Simulation summary

r2SCAN gives the (110) facet of ordered In0.5Ga0.5Sb [Pmc2_1, No. 26] (film 15.4 angstroms in thickness) a calculated smallest direct gap of 0.746 eV. Measurements on bulk In0.5Ga0.5Sb (alloy, F-43m) find a band gap of 0.43 eV.
rVV10 predicts that the (001) facet of NaGaAs [C2/m, No. 12] (film 7.1 angstroms in thickness) has a calculated smallest direct gap of 0.706 eV.
optB88-vdW predicts that the (110) facet of Sr3Al2Ge4 [C2/m, No. 12] (film 3.9 angstroms in thickness) has a calculated smallest direct gap of 0.192 eV.
HSE06 gives the (100) facet of BaZnO2 [Pnma, No. 62] (film 14.9 angstroms in thickness) a calculated smallest direct gap of 2.457 eV.
HSE06 gives the (100) facet of Cd4AsSe2I [I-42m, No. 121] (film 6.2 angstroms in thickness) a calculated smallest direct gap of 2.506 eV.
HSE12s predicts that the (11-20) facet of SrZrPI [R3m, No. 160] (film 8.1 angstroms in thickness) has a calculated smallest direct gap of 0.227 eV.
HSE06 gives Sc2InN3 [Pmmn, No. 59] a calculated smallest direct gap of 2.121 eV.
HSEsol gives the (100) facet of ZnSeF [C2, No. 5] (film 13.6 angstroms in thickness) a calculated smallest direct gap of 2.271 eV.